DFT results

According to DFT-HSE06, tetragonal HfThF₈ in I4̄m2 has an atomic volume of 14.3 Å^3/atom.